Simulation summary

Compound, System, Theory, Remark, Result
non-crystalline In–Ga–Zn oxide with [In]:[Ga]:[Zn] = 2:1:2, "Ga atom (bonded to 5 O; 3.75 Å from the defect) at interstitial H (charge -1; as H on metal; nearest metals In at 1.8 Å, In at 2.0 Å, Zn at 2.4 Å, Zn at 2.7 Å and In at 3.2 Å)", LAK on r2SCAN geometries, such values missed their lab check; a learned potential made the glass; usually not the lowest form at this charge, ⁷¹Ga quadrupolar coupling constant C_Q 16.8 MHz
Ca at the coincidence interface of Cu(111) with N-terminated TiN(111), "one solute atom per 0.66 nm², matched at 4:3 surface cells, rotated by 30°, TiN strained by -2.4% and -2.4%", DFT (r2SCAN), "not checked against measurements; an idealized interface, with no sites tried inside the TiN; may depend strongly on the coverage; the two sides sheared, so it depends on the coverage", "free-surface segregation energy in copper, solute on the Cu fracture surface, referenced to a bulk substitutional site (negative if bound) -2.43 eV"
"HCl* → Cl* + H* on mixed Al/Rh-terminated RhAl(110), O-precovered at 8.9 per nm²", slab cell with a surface area of 1.01 nm², harmonic transition-state theory on RPBE//rev-vdW-DF2, "the surface itself rearranges; an adsorbed state may be short-lived; only a state on top of the layer, and a chemisorbed one may have been missed; the saddle has no imaginary mode on a rigid slab; may include a further rebuilding of the surface", log10 of the forward rate constant in s⁻¹ at 200 °C 11.0; log10 of the forward rate constant in s⁻¹ at 300 °C 11.2; log10 of the forward rate constant in s⁻¹ at 400 °C 11.3
dissociation step Mo(PF₃)₂(ad) → Mo(PF₃)(ad) + PF₃(ad) on β-Mo₂N(001) with mixed Mo/N termination, -, harmonic transition-state theory on r2SCAN+rVV10//rev-vdW-DF2, "the same calculation in rev-vdW-DF2 missed its lab check on barriers; the barrier may be far too high, as the path may not begin at the reactant's lowest pose; no saddle, as the path falls straight to the products", "log10 of the forward rate constant in s⁻¹ at 200 °C 3.2; log10 of the forward rate constant in s⁻¹ at 300 °C 4.9; log10 of the forward rate constant in s⁻¹ at 400 °C 6.2; log₁₀(k_−1/s⁻¹), reverse step, per site with θ = 1 for each reacting adsorbate, T = 300 °C 8.2"